Within r2SCAN ΔSCF, a substitutional Ca impurity at the Al site neighboring a substitutional Zr impurity at the Al site in sapphire (Al2O3) (charge 0, atom: Ca with 6 O at 2.06 to 2.36 Å, part of the defect) (remark: such values missed their lab check, which had only other elements) is found to have a core-level Ca 2p binding-energy shift (relative to Ca on Al's site at charge -1) of 0.60 eV, an initial-state part of the Ca 2p shift (relative to Ca on Al's site at charge -1) of 0.65 eV and a final-state (screening) part of the Ca 2p shift (relative to Ca on Al's site at charge -1) of -0.05 eV.

Within HSE06 ΔSCF on r2SCAN geometries, a substitutional Ca impurity at the Ga site neighboring a substitutional In impurity at the Ga site in monoclinic Ga2O3 (charge -1, on the Ga site with 6 O at 1.94 to 2.07 Å, atom: Ca with 6 O at 2.16 to 2.33 Å, part of the defect) (remark: such values missed their lab check, which had only other elements) is found to have a core-level Ca 2p binding-energy shift (relative to Ca on Ga's site at charge -1) of 0.04 eV.

Within PBEsol ΔSCF on r2SCAN geometries, a substitutional Ca impurity at the Ga site neighboring the F interstitial in alpha-GaN (charge -2, atom: Ca with 1 F at 2.08 Å and 4 N at 2.23 to 2.34 Å, part of the defect) (remark: such values missed their lab check, which had only other elements) is found to have a core-level Ca 2p binding-energy shift (relative to Ca on Ga's site at charge -1) of -0.41 eV.

Within HSE06 ΔSCF on r2SCAN geometries, a substitutional Ca impurity at the Zr site neighboring the F interstitial in monoclinic ZrO2 [P21/c, monoclinic] (charge -3, atom: Ca with 7 O at 2.25 to 2.48 Å and 1 F at 2.47 Å, part of the defect) (remark: such values missed their lab check, which had only other elements) is found to have a core-level Ca 2p binding-energy shift (relative to Ca on Zr's site at charge -2) of 0.24 eV.